* SiH2N(C(CH3)(NCH3))(CH3) at the Co/Si-terminated CoSi(100) surface: rev-vdW-DF2 nearest-neighbour N_ads–Co_surf distance 1.96 Å, nearest-neighbour N_ads–Si_surf distance 2.00 Å, nearest-neighbour Si_ads–Co_surf distance 2.18 Å, nearest-neighbour distance from adsorbate Si to surface Si 2.78 Å, max. C-N bond length (adsorbate) 1.49 Å, C–C bond length in the adsorbate 1.50 Å
* HNEtMe adsorbed on bare Co(0001), undissociated, 1.19 molecules/nm²: rev-vdW-DF2 shortest interfacial N-Co bond, adsorbate N to substrate Co 2.14 Å
* tmeda adsorbed on Si-terminated CoSi2(111) precovered with 2.7 Co per nm², 1.12 nm² cell, tmeda: tetramethylethylenediamine: rev-vdW-DF2 nearest-neighbour N_ads–Co_surf distance 2.08 Å, max. C-N bond length (adsorbate) 1.50 Å, C–C bond length in the adsorbate 1.53 Å